Calculated properties

Q: What does rev-vdW-DF2 give for migration of the P atom deeper into Pd at its (100) surface (starting at the energetically preferred surface site and ending at the preferred site in the first 2.15 Å below the surface, 1.6 P atoms/nm²) (remark: not checked against measurements; the highest saddle was missed, so the barrier is only a lower bound; the saddle leads to a state with a displaced host atom)?
A: The rate prefactor (300 °C) is 5.2e+12 s⁻¹.